Calculated properties

r2SCAN molecular dynamics gives the S recoil in molybdenum disulfide (MoS2) (2H structure, 3-fold Mo coordination, 150 atoms per simulation cell, 0 K, r2SCAN+rVV10 lattice, initial velocity ≈3° from [000-1] and 128° from one of the atom's outgoing bond vectors, along a line missing the Mo 4.7 Å ahead by 0.2 Å) (remark: not checked against measurements; not every stronger kick left damage) a minimum recoil energy to create a vacancy–interstitial pair of either the recoiling atom or another atom of 7.93 eV.
r2SCAN+rVV10 gives a surface Al atom (bonded to 9 Al, and to Si of the adsorbate; 0.1 Å above the adsorbate-free surface's top heavy atom) beside intact adsorbed Si2Cl6 on bare Al(111) (coverage 0.91 per nm²) (remark: partly dissociated, with a bond stretched by over 18%; at best metastable, as a reacted form is lower) a shortest Al–Al bond length of 2.84 Å, a longest Al-Al bond distance of 2.89 Å and an Al(surface)-Si(adsorbate) bond distance of 2.49 Å.
TASK on r2SCAN geometries predicts that F-43m AlP containing 3.8×10²⁰ cm⁻³ of Be_Al defects (1.56% of Al sites) (periodic neutral impurities, r2SCAN lattice of the undoped host, spin-orbit coupling neglected) (remark: not checked against measurements) has a depth of the Fermi level below the VBM of 0.082 eV and a conduction band minimum relative to the Fermi level of 2.544 eV.
rev-vdW-DF2 gives an ordered monolayer of the carboxylic acid C13H26O2 (R-COOH → RCOO* + ½ H2, R = dodecyl) on bare Ti(0001) (3.85 molecules per nm², 2 per cell) (remark: not checked against measurements; r2SCAN+rVV10's magnetism here may be an artefact; a carboxylate has bent over, and binds through its carbon too; without spin, though the layer may be magnetic) a reaction energy per molecule relative to the uncoated surface and gas-phase molecules (negative = favorable) of -5.86 eV and a grafting energy per unit area from the vapour onto the ungrafted surface (negative = favourable) of -22.5 eV/nm².
rev-vdW-DF2 gives the reaction Ru(tmm)(CO)3* → Ru(tmm)(CO)2* + CO* on Ru(10-15) precovered with 8.9 O per nm² (1.69 nm² cell, tmm: trimethylenemethane) (remark: this method missed its lab check on clean surfaces' barriers; the layer rearranges into a higher form than its reference, and a lower one may exist; an adsorbed state may be short-lived; the layer has a lower arrangement that the search missed; the barrier may be far too high, as the path may not begin at the reactant's lowest pose; the search may have missed a lower arrangement of the layer) a reaction barrier measured from the adsorbed reactant of 0.50 eV.
rev-vdW-DF2 on r2SCAN+rVV10 geometries gives the reaction Si-CH3 + CH3OH → Si-OCH3 + CH4 of one molecule with one Si-CH3 bond in porous organosilicate glass (SiCOH) with two methyl groups to three Si (modelled as Si27C18O45H54) (at one 1.84 Å bond picked as typical, with the attacked Si bonded to 3 O and 1 C, and the leaving C to 3 H and 1 Si at angles of 111°, 111° and 111° to the bond) (remark: barely checked against measurements; the glass is a bond-switching model; probably about 0.2 eV too low, to judge by coupled cluster on molecules) a saddle-point energy (isolated molecule + pristine glass taken as zero) of 1.65 eV and a reaction barrier measured from the molecule's most stable state beside the bond of 2.09 eV.
DFT-HSE06 gives a complex of a beryllium dopant on a gallium site and a titanium dopant on a gallium site (Be_{Ga}–Ti_{Ga}) in beta-gallium oxide (charge +1, spin 1/2, on the Ga site with 4 O at a mean 1.84 Å and the Ga site with 6 O at a mean 2.00 Å, about Cs symmetry, nucleus: Ga with 6 O at 1.94 to 2.10 Å, 4.18 Å from the atom with the most spin, mean of 2 alike) a ⁶⁹Ga quadrupolar coupling constant C_Q of 9.11 MHz, a quadrupole asymmetry parameter of 0.56 and a Voronoi spin population of the atom of 0.000 electrons.
RPBE//rev-vdW-DF2 gives SiH3N(CH3)2 adsorbed on the Si-terminated NbSi2(10-12) surface pre-covered by 9.1 Cl nm⁻² (slab cell with a surface area of 1.53 nm²) (remark: the layer has a lower arrangement that the search missed; the search may have missed a lower arrangement of the layer; may include a further rebuilding of the surface; a rough estimate, and no saddle; the path's top lies elsewhere) an energy barrier for the molecule to penetrate the adlayer, relative to the gas phase of 1.81 eV.
DFT-PBEsol gives the band of the C-C stretch of CH2 bonded to C and Si (mixed with the C-C stretch of CH3 bonded to C; one mode per cell) at the reacting site after the step O-H* + Si(nPr)Cl3 → O-Si(nPr)Cl2* + HCl on amorphous SiO2 surface with 4.1 OH groups per nm² (1.5 nm² per periodic cell) (remark: not checked against measurements; one small patch, and a learned potential made the glass; the product may have lower forms) an infrared band strength per cell for out-of-plane polarisation of 0.4 km/mol.
DFT-r2SCAN predicts that an O atom (bonded to 3 In and 1 Ga; 3.20 Å from the defect) at an O vacancy holding one H (charge +1; as H on metal; the missing O was bonded to 1 In and 2 Ga; nearest metals Ga at 1.6 Å, In at 2.2 Å, Ga at 2.8 Å, In at 3.4 Å and Ga at 3.6 Å) in indium gallium oxide (amorphous, 1 In per 1 Ga) (remark: such values missed their lab check; a learned potential made the glass; includes a lasting rearrangement of the glass) has a ¹⁷O quadrupolar coupling constant C_Q of -2.42 MHz and a η (EFG) of 0.43.
optB88-vdW//rev-vdW-DF2 gives the surface reaction SiH3CH3* → CH3* + SiH3* on tetragonal MoSi2(110) (Mo/Si termination) (remark: the same calculation in rev-vdW-DF2 missed its lab check) a reaction barrier measured from the adsorbed reactant of 1.12 eV and an energy of the activated complex relative to the reactant in the gas phase of -0.10 eV.
r2SCAN-D4//ωB97X-D3(BJ) predicts that gaseous GaCl2(NiPr2) (name: dichloro(diisopropylamido)gallium) (remark: this method's mean absolute error is over its lab check's limit) has an IE_v of 8.14 eV.
DFT-HSE06 gives H_i in the interfacial region of Al2O3 on Ge(001) (0.3 Å into the Ge from interface 2, the lower (001) face of Ge against Al2O3, bonded to 1 O at charge +1, bonded to 1 O at charge -1) (remark: one site in one model; the H stays a proton, with its electrons on the stack's own atoms; its depth differs with its charge; this method missed its lab check) a (+1/-1) charge transition level above the Ge VBM of 0.42 eV, an energy from the +1/-1 defect level up to the conduction band minimum of germanium of 0.24 eV, a (+1/-1) charge transition level above the a-Al2O3 VBM of 2.68 eV and a depth of the (+1/-1) defect level below the conduction band edge of amorphous Al2O3 of 2.76 eV.
r2SCAN on r2SCAN+rVV10 geometries predicts that a C atom (bonded to 2 H, C and Al, and to Ti of the surface) of intact adsorbed AlEt3 on clean (101)-oriented anatase-type TiO2 surface (at a coverage of 0.86/nm²) (remark: at best metastable, as a reacted form is lower) has a Q_Bader of C (ground state) of -0.66 e, a final-state partial charge on C from Bader analysis, including the charge of the core hole of -1.33 e and a ΔN_Bader of the adsorbate (core-hole state minus ground state, overestimates charge transfer) of 0.24.
B3LYP-D4/C-PCM gives the first intermediate in the aqueous cleavage of the Hf-O bond of Hf(OSiH3)2(OH)-OSiH3 (a cluster model of a silicate of Hf) by HF2⁻ (3 further explicit waters, etchant at 1 mol/L, a path on which the metal first binds the new group; at this point: with the bond whole and a new group other than water on the metal) a length of the Hf–O bond to the leaving group of 2.075 Å, a new-bond length d(Hf–F) of 2.020 Å and an angle of the new bond relative to the bond to the leaving group of 167 °.
r2SCAN with semicore states gives an In atom (bonded to 5 O at 2.05 to 2.41 Å) in amorphous oxide with a metal composition of In:Ga:Zn = 5:1:3 (pristine structure from quench run 6) (remark: such values missed their lab check, which had only other elements; a learned potential made the glass) a ¹¹⁵In quadrupolar coupling constant C_Q of -254 MHz.